Simulation summary

We ran GGA-PBEsol on Na2H8AsPO10 [Pm] and found that its electron effective mass is 0.67 m_e. When the point defect Nb(Mo) (next to 6 Se) in MoSeTe [P-6m2, no. 187] (1-in-8 replacement) is calculated with DFT-LDA (remark: doubtful: it includes the strain energy of another functional's geometry), the substitution energy is -0.86 eV. We ran DFT-LDA on CdHgSTe [P3m1, no. 156] and found that its lattice constant a is 4.311 Å, its lattice constant c is 7.071 Å, its density is 6.897 g/cm³, its mean distance to the nearest neighbour is 2.568 Å and its shortest distance between two atoms is 2.481 Å. We ran GGA-PBE on the point defect B(C) in Mo3Al2C [P4_132, no. 213] (1-in-4 replacement) and found that its density of states within about 0.4 eV of the Fermi level is 0.629 states/eV per atom.